| crystal | space group | case | functional | near-Fermi-level density of states (DOS, window half-width ≈ 0.4 eV) [states/eV per atom] |
|---|---|---|---|---|
| AgAl4 | I4/m | - | DFT (r2SCAN) | 0.349 |
| RuPdGa2 | Fm-3m | neutral Ga-on-Ru antisite, 32-atom cell | DFT (PBEsol) | 0.454 |